[scalar-relativistic LDA] an isolated pair of neutral Rh and Ag atoms, lowest electronic state found, relative to the separate atoms (remark: not checked against measurements): pair interaction energy at an interatomic distance of 1.4 Å = 34.18 eV, pair interaction energy at an interatomic distance of 1.5 Å = 20.82 eV, pair interaction energy at an interatomic distance of 1.6 Å = 12.26 eV, pair interaction energy at an interatomic distance of 1.8 Å = 3.295 eV, pair interaction energy at an interatomic distance of 2 Å = -0.514 eV, pair interaction energy at an interatomic distance of 2.2 Å = -2.061 eV
[scalar-relativistic r2SCAN] an isolated pair of neutral C and Y atoms, lowest electronic state found, relative to the separate atoms (remark: not checked against measurements): pair interaction energy at an interatomic distance of 0.125 Å = 10892.0 eV, pair interaction energy at an interatomic distance of 0.15 Å = 7856.3 eV, pair interaction energy at an interatomic distance of 0.2 Å = 4570.3 eV, pair interaction energy at an interatomic distance of 0.25 Å = 2964.1 eV, pair interaction energy at an interatomic distance of 0.3 Å = 1998.5 eV, pair interaction energy at an interatomic distance of 0.35 Å = 1372.8 eV
[scalar-relativistic Hartree-Fock] an isolated pair of neutral Zn and Cs atoms, lowest electronic state found, relative to the separate atoms (remark: not checked against measurements): pair interaction energy at an interatomic distance of 3.5 Å = 0.318 eV, pair interaction energy at an interatomic distance of 3.75 Å = 0.190 eV
[scalar-relativistic PBE0] isolated neutral Sn–Os atom pair, lowest-lying state found, measured from the free-atom dissociation limit (remark: not checked against measurements; lacks spin-orbit coupling, which matters here): pair interaction energy at an interatomic distance of 1.8 Å = 6.585 eV, pair interaction energy at an interatomic distance of 2 Å = 0.003 eV, pair interaction energy at an interatomic distance of 2.2 Å = -2.460 eV
[scalar-relativistic r2SCAN] isolated neutral H–Ge atom pair, lowest-lying state found, measured from the free-atom dissociation limit (remark: not checked against measurements): pair interaction energy at an interatomic distance of 0.25 Å = 421.3 eV, pair interaction energy at an interatomic distance of 0.3 Å = 272.8 eV, pair interaction energy at an interatomic distance of 0.35 Å = 185.3 eV, pair interaction energy at an interatomic distance of 0.4 Å = 131.2 eV, pair interaction energy at an interatomic distance of 0.45 Å = 96.25 eV, pair interaction energy at an interatomic distance of 0.5 Å = 72.44 eV
[scalar-relativistic ωB97M-V] an isolated pair of neutral O and Cs atoms, lowest electronic state found, relative to the separate atoms (remark: not checked against measurements): pair interaction energy at an interatomic distance of 1.8 Å = -1.820 eV, pair interaction energy at an interatomic distance of 2 Å = -2.880 eV
[scalar-relativistic r2SCAN] an isolated pair of neutral Ne and Sn atoms, lowest electronic state found, relative to the separate atoms (remark: not checked against measurements): pair interaction energy at an interatomic distance of 0.2 Å = 9126.3 eV, pair interaction energy at an interatomic distance of 0.25 Å = 5614.1 eV, pair interaction energy at an interatomic distance of 0.3 Å = 3697.2 eV, pair interaction energy at an interatomic distance of 0.35 Å = 2578.4 eV, pair interaction energy at an interatomic distance of 0.4 Å = 1854.8 eV, pair interaction energy at an interatomic distance of 0.45 Å = 1345.6 eV
[scalar-relativistic MP2] an isolated pair of neutral Cu and Kr atoms, lowest electronic state found, relative to the separate atoms (remark: not checked against measurements): pair interaction energy at an interatomic distance of 1.4 Å = 17.89 eV, pair interaction energy at an interatomic distance of 1.5 Å = 11.31 eV, pair interaction energy at an interatomic distance of 1.6 Å = 7.101 eV, pair interaction energy at an interatomic distance of 1.8 Å = 2.776 eV, pair interaction energy at an interatomic distance of 2 Å = 1.135 eV, pair interaction energy at an interatomic distance of 2.2 Å = 0.527 eV
[scalar-relativistic Hartree-Fock] isolated neutral C–Sn atom pair, lowest-lying state found, measured from the free-atom dissociation limit (remark: not checked against measurements): pair interaction energy at an interatomic distance of 0.15 Å = 9869.5 eV, pair interaction energy at an interatomic distance of 0.2 Å = 5784.9 eV, pair interaction energy at an interatomic distance of 0.25 Å = 3614.8 eV, pair interaction energy at an interatomic distance of 0.3 Å = 2370.9 eV, pair interaction energy at an interatomic distance of 0.35 Å = 1632.6 eV, pair interaction energy at an interatomic distance of 0.4 Å = 1173.3 eV
[scalar-relativistic Hartree-Fock] an isolated pair of neutral Cs and Bi atoms, lowest electronic state found, relative to the separate atoms (remark: not checked against measurements; lacks spin-orbit coupling, which matters here): pair interaction energy at an interatomic distance of 2 Å = 13.22 eV, pair interaction energy at an interatomic distance of 2.2 Å = 7.354 eV, pair interaction energy at an interatomic distance of 2.4 Å = 4.350 eV, pair interaction energy at an interatomic distance of 2.6 Å = 2.689 eV, pair interaction energy at an interatomic distance of 2.8 Å = 1.366 eV, pair interaction energy at an interatomic distance of 3 Å = 0.626 eV
[scalar-relativistic PBE0] isolated neutral Ga–Sr atom pair, lowest-lying state found, measured from the free-atom dissociation limit (remark: not checked against measurements): pair interaction energy at an interatomic distance of 2 Å = 3.706 eV, pair interaction energy at an interatomic distance of 2.2 Å = 1.582 eV, pair interaction energy at an interatomic distance of 2.4 Å = 0.454 eV, pair interaction energy at an interatomic distance of 2.6 Å = -0.071 eV
[scalar-relativistic PBE0] isolated neutral Xe–Au atom pair, lowest-lying state found, measured from the free-atom dissociation limit (remark: not checked against measurements): pair interaction energy at an interatomic distance of 0.9 Å = 563.9 eV, pair interaction energy at an interatomic distance of 1 Å = 357.1 eV, pair interaction energy at an interatomic distance of 1.1 Å = 227.7 eV, pair interaction energy at an interatomic distance of 1.2 Å = 146.4 eV, pair interaction energy at an interatomic distance of 1.3 Å = 95.12 eV, pair interaction energy at an interatomic distance of 1.4 Å = 62.31 eV
[scalar-relativistic r2SCAN] isolated neutral Br–Xe atom pair, lowest-lying state found, measured from the free-atom dissociation limit (remark: not checked against measurements): pair interaction energy at an interatomic distance of 0.7 Å = 946.0 eV, pair interaction energy at an interatomic distance of 0.8 Å = 577.6 eV, pair interaction energy at an interatomic distance of 0.9 Å = 365.0 eV, pair interaction energy at an interatomic distance of 1 Å = 241.0 eV, pair interaction energy at an interatomic distance of 1.1 Å = 164.4 eV, pair interaction energy at an interatomic distance of 1.2 Å = 114.2 eV
[scalar-relativistic MP2] isolated neutral Si–S atom pair, lowest-lying state found, measured from the free-atom dissociation limit (remark: not checked against measurements): pair interaction energy at an interatomic distance of 1 Å = 60.37 eV, pair interaction energy at an interatomic distance of 1.1 Å = 38.79 eV, pair interaction energy at an interatomic distance of 1.2 Å = 22.92 eV, pair interaction energy at an interatomic distance of 1.3 Å = 11.76 eV, pair interaction energy at an interatomic distance of 1.4 Å = 4.267 eV, pair interaction energy at an interatomic distance of 1.5 Å = -0.557 eV
[scalar-relativistic Hartree-Fock] isolated neutral Al–Os atom pair, lowest-lying state found, measured from the free-atom dissociation limit (remark: not checked against measurements): pair interaction energy at an interatomic distance of 0.6 Å = 784.5 eV, pair interaction energy at an interatomic distance of 0.7 Å = 464.0 eV, pair interaction energy at an interatomic distance of 0.8 Å = 288.9 eV
[scalar-relativistic CCSD(T)] isolated neutral Ca–Te atom pair, lowest-lying state found, measured from the free-atom dissociation limit (remark: not checked against measurements): pair interaction energy at an interatomic distance of 0.6 Å = 1040.4 eV, pair interaction energy at an interatomic distance of 0.7 Å = 619.1 eV, pair interaction energy at an interatomic distance of 0.8 Å = 393.4 eV, pair interaction energy at an interatomic distance of 0.9 Å = 261.8 eV, pair interaction energy at an interatomic distance of 1 Å = 179.5 eV, pair interaction energy at an interatomic distance of 1.1 Å = 124.2 eV
[scalar-relativistic PBE0] isolated neutral Re–Pb atom pair, lowest-lying state found, measured from the free-atom dissociation limit (remark: not checked against measurements): pair interaction energy at an interatomic distance of 1 Å = 355.4 eV, pair interaction energy at an interatomic distance of 1.1 Å = 227.9 eV
[scalar-relativistic LDA] free pair of neutral mercury atoms, lowest-lying state found, measured from the free-atom dissociation limit (remark: not checked against measurements): pair interaction energy at an interatomic distance of 0.45 Å = 8288.7 eV, pair interaction energy at an interatomic distance of 0.5 Å = 5768.5 eV, pair interaction energy at an interatomic distance of 0.6 Å = 3035.3 eV, pair interaction energy at an interatomic distance of 0.7 Å = 1717.3 eV, pair interaction energy at an interatomic distance of 0.8 Å = 1013.9 eV, pair interaction energy at an interatomic distance of 0.9 Å = 620.5 eV
[scalar-relativistic r2SCAN] isolated neutral Rb–Au atom pair, lowest-lying state found, measured from the free-atom dissociation limit (remark: not checked against measurements): pair interaction energy at an interatomic distance of 0.35 Å = 9940.6 eV, pair interaction energy at an interatomic distance of 0.4 Å = 6856.9 eV, pair interaction energy at an interatomic distance of 0.45 Å = 4827.5 eV, pair interaction energy at an interatomic distance of 0.5 Å = 3428.6 eV, pair interaction energy at an interatomic distance of 0.6 Å = 1838.8 eV, pair interaction energy at an interatomic distance of 0.7 Å = 1069.0 eV
[scalar-relativistic r2SCAN] isolated neutral F–Co atom pair, lowest-lying state found, measured from the free-atom dissociation limit (remark: not checked against measurements): pair interaction energy at an interatomic distance of 0.125 Å = 11665.5 eV, pair interaction energy at an interatomic distance of 0.15 Å = 8420.0 eV, pair interaction energy at an interatomic distance of 0.2 Å = 4771.8 eV, pair interaction energy at an interatomic distance of 0.25 Å = 2964.8 eV, pair interaction energy at an interatomic distance of 0.3 Å = 1982.5 eV, pair interaction energy at an interatomic distance of 0.35 Å = 1384.2 eV
[scalar-relativistic r2SCAN] isolated neutral Mg–Ta atom pair, lowest-lying state found, measured from the free-atom dissociation limit (remark: not checked against measurements; lacks spin-orbit coupling, which matters here): pair interaction energy at an interatomic distance of 2.6 Å = -0.588 eV
[scalar-relativistic r2SCAN] isolated neutral Cu–As atom pair, lowest-lying state found, measured from the free-atom dissociation limit (remark: not checked against measurements): pair interaction energy at an interatomic distance of 2 Å = -2.137 eV
[scalar-relativistic MP2] isolated neutral Na–Ti atom pair, lowest-lying state found, measured from the free-atom dissociation limit (remark: not checked against measurements): pair interaction energy at an interatomic distance of 0.4 Å = 1071.6 eV, pair interaction energy at an interatomic distance of 0.45 Å = 764.4 eV, pair interaction energy at an interatomic distance of 0.5 Å = 554.2 eV, pair interaction energy at an interatomic distance of 0.6 Å = 311.0 eV, pair interaction energy at an interatomic distance of 0.7 Å = 190.6 eV, pair interaction energy at an interatomic distance of 0.8 Å = 125.9 eV
[scalar-relativistic PBE0] an isolated pair of neutral Co and Pb atoms, lowest electronic state found, relative to the separate atoms (remark: not checked against measurements; lacks spin-orbit coupling, which matters here): pair interaction energy at an interatomic distance of 1 Å = 189.6 eV, pair interaction energy at an interatomic distance of 1.1 Å = 122.1 eV, pair interaction energy at an interatomic distance of 1.2 Å = 78.79 eV, pair interaction energy at an interatomic distance of 1.3 Å = 50.94 eV, pair interaction energy at an interatomic distance of 1.4 Å = 32.94 eV, pair interaction energy at an interatomic distance of 1.5 Å = 21.06 eV
[scalar-relativistic Hartree-Fock] isolated neutral He–Ga atom pair, lowest-lying state found, measured from the free-atom dissociation limit (remark: not checked against measurements): pair interaction energy at an interatomic distance of 2.2 Å = 0.331 eV, pair interaction energy at an interatomic distance of 2.4 Å = 0.188 eV, pair interaction energy at an interatomic distance of 2.6 Å = 0.105 eV, pair interaction energy at an interatomic distance of 2.8 Å = 0.058 eV
[scalar-relativistic MP2] isolated neutral Sr–Rh atom pair, lowest-lying state found, measured from the free-atom dissociation limit (remark: not checked against measurements): pair interaction energy at an interatomic distance of 1 Å = 186.1 eV, pair interaction energy at an interatomic distance of 1.1 Å = 112.9 eV, pair interaction energy at an interatomic distance of 1.2 Å = 68.53 eV, pair interaction energy at an interatomic distance of 1.3 Å = 41.01 eV, pair interaction energy at an interatomic distance of 1.4 Å = 23.65 eV
[scalar-relativistic LDA] isolated neutral Ca–Br atom pair, lowest-lying state found, measured from the free-atom dissociation limit (remark: not checked against measurements): pair interaction energy at an interatomic distance of 0.6 Å = 713.6 eV, pair interaction energy at an interatomic distance of 0.7 Å = 441.1 eV, pair interaction energy at an interatomic distance of 0.8 Å = 286.6 eV, pair interaction energy at an interatomic distance of 0.9 Å = 188.9 eV, pair interaction energy at an interatomic distance of 1 Å = 124.0 eV, pair interaction energy at an interatomic distance of 1.1 Å = 82.15 eV
[scalar-relativistic r2SCAN] an isolated pair of neutral He and Ir atoms, lowest electronic state found, relative to the separate atoms (remark: not checked against measurements; lacks spin-orbit coupling, which matters here): pair interaction energy at an interatomic distance of 2 Å = 0.338 eV, pair interaction energy at an interatomic distance of 2.2 Å = 0.212 eV, pair interaction energy at an interatomic distance of 2.4 Å = 0.126 eV, pair interaction energy at an interatomic distance of 2.6 Å = 0.077 eV, pair interaction energy at an interatomic distance of 2.8 Å = 0.049 eV
[scalar-relativistic PBE0] isolated neutral Be–F atom pair, lowest-lying state found, measured from the free-atom dissociation limit (remark: not checked against measurements): pair interaction energy at an interatomic distance of 0.6 Å = 69.22 eV, pair interaction energy at an interatomic distance of 0.7 Å = 35.60 eV, pair interaction energy at an interatomic distance of 0.8 Å = 16.12 eV, pair interaction energy at an interatomic distance of 0.9 Å = 5.175 eV, pair interaction energy at an interatomic distance of 1 Å = -0.819 eV, pair interaction energy at an interatomic distance of 1.1 Å = -3.964 eV
[scalar-relativistic ωB97M-V] isolated neutral Nb–Hf atom pair, lowest-lying state found, measured from the free-atom dissociation limit (remark: not checked against measurements): pair interaction energy at an interatomic distance of 0.35 Å = 9915.5 eV, pair interaction energy at an interatomic distance of 0.4 Å = 6794.8 eV, pair interaction energy at an interatomic distance of 0.45 Å = 4770.5 eV, pair interaction energy at an interatomic distance of 0.5 Å = 3365.8 eV, pair interaction energy at an interatomic distance of 0.6 Å = 1756.0 eV, pair interaction energy at an interatomic distance of 0.7 Å = 993.4 eV
[scalar-relativistic ωB97M-V] isolated neutral B–Bi atom pair, lowest-lying state found, measured from the free-atom dissociation limit (remark: not checked against measurements): pair interaction energy at an interatomic distance of 0.5 Å = 709.7 eV, pair interaction energy at an interatomic distance of 0.6 Å = 406.8 eV, pair interaction energy at an interatomic distance of 0.7 Å = 240.3 eV
[scalar-relativistic CCSD(T)] isolated neutral Tc–Ba atom pair, lowest-lying state found, measured from the free-atom dissociation limit (remark: not checked against measurements): pair interaction energy at an interatomic distance of 1.5 Å = 28.30 eV, pair interaction energy at an interatomic distance of 1.6 Å = 17.12 eV, pair interaction energy at an interatomic distance of 1.8 Å = 5.350 eV